Computed values

With MACE-MPA-0+D3(BJ) (machine-learned potential), we obtain for the calcium magnesium oxide CaMg3O12 (space group C2, #5) a volume of 10.4 Å³/atom.
With SevenNet-l3i5 (machine-learned potential), we obtain for Y3Ru2Au intermetallic (space group P4/mmm, #123) a formation energy of -0.52 eV/atom.
Calculations on Cr at the Mo position (Cr_Mo) in tantalum tungsten molybdenum selenide TaWMo2Se8 (space group P-6m2, #187) (1 in 6) with rev-vdW-DF2 yield a density of states within about 0.4 eV of the Fermi level of 0.238 states/eV per atom.
Calculations on Pt substituting for Cu in Sc3Cu3SiGe2 (space group P31m) (1 in 9) with r²SCAN yield a substitution energy of -1.33 eV.
Calculations on the sodium barium tantalum oxide NaBa4Ta3O12 (space group Im-3m, #229) with r²SCAN yield a volume of 14.2 Å³/atom.
With r²SCAN, we obtain for a neutral W antisite on the vanadium site (W_V) in niobium vanadium tungsten carbide Nb2VWC3 (space group R3m, #160) (28-atom cell) a mean outward shift of the defect site's first shell of neighbours of 0.034 Å and a largest shift of a host atom of 0.034 Å.
Calculations on the (10-10) surface of Mg3RhPt2 (space group P-3m1) (7.6 Å film) with GGA-PBEsol yield a work function of 4.03 eV.
With GGA-PBEsol, we obtain for a 2D sheet of tin platinum oxide SnPt2O6 (space group C2/m, #12) (2 layers) a hole mass (harmonic mean over directions) of 1.696 m_e.
Calculations on Ga6Al15Si2P19 (space group P1, #1) (far pair) with LDA yield a largest spin moment on one atom of 0.000 μB.
With HSE06, we obtain for the (010) surface of LaCo2Zn5 (space group Immm) (7.2 Å film) (remark: doubtful: it includes the strain energy of another functional's geometry) a surface energy of 1.17 J/m2.
With r2SCAN+rVV10, we obtain for Na substituting for In in InNbO4 (space group P2/c) (1 in 4) a net spin moment of the cell of 2 μB and a largest spin moment on one atom of 0.420 μB.
Calculations on the (100) surface plane of strontium tin sulfide SrSnS2 (space group Pmn2_1, #31) (4.1 Å film) with r²SCAN yield an electron affinity of 2.36 eV.
With MACE-MPA-0 (machine-learned potential), we obtain for a neutral Fe antisite on the Ti site (Fe_Ti) (site 1 of 2) in Ti2Fe2Rh2GaAl (space group P-4m2, #115) (32-atom cell, from the pure elements) a formation energy of 1.53 eV.
Calculations on the (010) surface plane of La5CoAu2 intermetallic (space group Pbam, #55) (12.4 Å film) with HSE06 yield a density of states within about 0.2 eV of the Fermi level of 0.731 states/eV per atom.
Calculations on the (010) surface plane of chromium palladium arsenide CrPdAs (space group Pnma, #62) (5.7 Å film) with HSE06 yield a calculated band gap of 0.00 eV.
Calculations on the (10-11) surface plane of lanthanum gold aluminum germanide La2AuAl6Ge4 (space group R-3m, #166) (3.7 Å film) with r²SCAN yield a mean distance to the nearest neighbour of 2.573 Å, a distance between the film's outermost nuclei of 5.071 Å and a shortest distance between two atoms of 2.417 Å.
With HSE06, we obtain for a neutral As interstitial in In2AlPAs2 (space group P1) (24-atom cell, from the pure elements) (remark: doubtful: it includes the strain energy of another functional's geometry) a formation energy of 3.54 eV.
Calculations on the lanthanum platinum iodide LaPtI (space group P-3m1, #164) with PET-MAD-S 1.6+D3(BJ) (machine-learned potential) (remark: doubtful: it relaxed to a cell whose proportions differ from the given one's by over 8%; without LO-TO splitting) yield a highest zone-center phonon of 159 cm-1.
Calculations on the magnesium cadmium zinc selenide MgCdZnSe3 (space group P3m1, #156) with GGA-PBEsol yield an elastic constant C13 of 36.23 GPa, an elastic constant C33 of 90.46 GPa, an elastic constant C44 of 15.02 GPa, a Poisson's ratio (Hill average) of 0.349, a longitudinal speed of sound in a polycrystal of 4.024 km/s and a transverse speed of sound in a polycrystal of 1.938 km/s.
Calculations on the (10-10) surface of W2Fe3Si (space group P63/mmc) (4.1 Å film) with MACE-MPA-0 (machine-learned potential) yield a surface energy of 3.14 J/m2.
Calculations on Nb at the Zn position (Nb_Zn) in zinc telluride (space group F-43m, #216) (1 in 16) with SCAN+rVV10 yield a calculated widest gap near the Fermi level of 1.011 eV and a calculated gap between filled and empty levels of 0.000 eV. In the lab, undoped ZnTe (cubic, F-43m) shows a band gap of 2.26 eV (300 K).
With GGA-PBEsol, we obtain for La2YIn3Se5S (space group P1, #1) a hole mass (harmonic mean over directions) of 0.271 m_e and an energy of mixing from La2YIn3S6 and La2YIn3Se6 in the C2/m structure of -0.699 meV/atom.
Calculations on a 2D sheet of PbGe2Br6 (space group C2/m, #12) (1 layer) with r2SCAN+rVV10 yield a hole mass (harmonic mean over directions) of 1.362 m_e.
Calculations on hexagonal YH3O3 (space group P6_3/m, #176) with HSE06 yield a calculated widest gap near the Fermi level of 5.488 eV and a calculated gap between filled and empty levels of 5.488 eV.